Simulation summary

Formula  Symmetry  System  Method  Remark  E − E(P2/m ordering) [meV atom⁻¹]
Sn2GeSiO8  P1  -  DFT-PBE  doubtful: it includes the strain energy of another functional's geometry  -12.56
ordered Sn0.5Ge0.5Te  Pm  -  SevenNet-l3i5 (machine-learned potential)  -  -11.62
ordered Ta0.5Nb0.5W  C2/m  C2/m order with 44% unlike pairs  WC  doubtful: it includes the strain energy of another functional's geometry  -1.842
hafnium zirconium carbide Hf2ZrC3  P2_1/m  -  DFT (LDA)  doubtful: it includes the strain energy of another functional's geometry  -0.217
lead tin selenide Pb2SnSe3  Fmmm  -  DFT-r2SCAN  doubtful: it includes the strain energy of another functional's geometry  1.213
ordered Sc0.75In0.25N  P2_1/m  -  DFT-PBE  -  -6.429
ordered PtS0.5Se1.5  Pm  Pm order with 33% unlike pairs  LAK  doubtful: it includes the strain energy of another functional's geometry  2.552
yttrium gallium aluminum nitride Y2GaAlN4  Imma  Imma order with 46% unlike pairs  DFT (LDA)  doubtful: it includes the strain energy of another functional's geometry  8.134
praseodymium samarium oxide PrSmO3  P3m1  -  SevenNet-l3i5 (machine-learned potential)  -  0.720
ordered SnS1.5Se0.5  P2_1/m  -  PET-OMAD-S+D3(BJ) (machine-learned potential)  -  -1.529
ordered W0.25Mo0.75  C2/m  Immm order  PET-OMat-S (machine-learned potential)  -  -1.438
SnSi3O8  P2/m  Pm order  DFT-PBEsol  -  -0.001
magnesium zinc oxide MgZn2O3  P-3m1  -  r²SCAN+rVV10  doubtful: it includes the strain energy of another functional's geometry  1.527
Ta3NbC2  P21/m  -  WC  doubtful: it includes the strain energy of another functional's geometry  -0.105
Hf2TaNbC4  Imma  Imma order with 62% unlike pairs  SCAN  doubtful: it includes the strain energy of another functional's geometry  7.691
ordered Ge0.75Si0.25O2  Cc  -  PW91  doubtful: it includes the strain energy of another functional's geometry  -2.016
Pt3LiPd  Cm  -  DFT-PBEsol  -  94.13